SrPd2Sb2 (P4/nmm) by r2SCAN+rVV10 => ρ<sub>calc</sub> 7.81 g/cm³, signed distance to the hull of all other phases (positive above) -26 meV/atom, cohesive energy 4.11 eV per atom, density of states at the Fermi level 0.41 per eV per atom
monoclinic Li<sub>24</sub>TiNb<sub>7</sub>O<sub>32</sub> (Cm, monoclinic) by DFT (r2SCAN) => incompressibility 103 GPa
orthorhombic Y<sub>2</sub>Ir<sub>3</sub>Si<sub>5</sub> (Ibam, orthorhombic), (010) slab by DFT (r2SCAN) => work function 4.00 eV
tetragonal rubidium neodymium telluride (RbNdTe4) (P4/nbm), (001) facet by r2SCAN+rVV10 (remark: 4f levels left out) => semilocal electron affinity χ = E<sub>vac</sub> − E<sub>C</sub> 1.09 eV, ionisation energy I at the semilocal level 1.53 eV
rhombohedral Fe<sub>6</sub>Ga (R-3m, rhombohedral), (0001) slab by DFT (r2SCAN) => work function 4.44 eV
Ca8HfTi7Te8O48 (P312) by HSEsol => ρ<sub>calc</sub> 4.80 g/cm³
Ag3InF7 (C2/c) by r2SCAN+rVV10 => volume 14.9 Å³ per atom
wakefieldite (yttrium orthovanadate) by hybrid DFT (HSE06) => smallest HSE06 direct gap between the first and second conduction bands near the band edge (up to 5 eV) 0.73 eV
tetragonal YNbSi (P4/nmm, tetragonal), (001) slab by DFT (PBEsol) => work function 2.51 eV
tetragonal Cs<sub>2</sub>V<sub>5</sub>O<sub>13</sub> (I4mm, tetragonal), (112) slab by r2SCAN+U => γ<sub>surf</sub> 0.42 J/m^2
trigonal Zr<sub>3</sub>Te<sub>2</sub>S<sub>4</sub> (P3m1, trigonal) by hybrid DFT (HSE06) => calculated E<sub>g</sub> 0.08 eV
monoclinic Li<sub>3</sub>ScI<sub>6</sub> (C2, monoclinic) by DD-r2SCANH with spin-orbit coupling => DD-r²SCANH direct–fundamental gap difference E<sub>g</sub>,dir − E<sub>g</sub> 0.15 eV
MgInGaO4 (R3m) by DFT (r2SCAN) => incompressibility 169 GPa
Ca2Pd4As3 (I-4m2), (116) surface by DFT (PBEsol) => γ<sub>surf</sub> 0.96 J/m^2
Cs12PdIr3F28 (Immm) by DFT (r2SCAN) => ρ<sub>calc</sub> 5.17 g/cm³, signed distance to the hull of all other phases (positive above) 0 meV/atom, cohesive energy 3.83 eV per atom
Co7NiSi16 (Fm-3m) by DFT (r2SCAN) => volume 12.5 Å³ per atom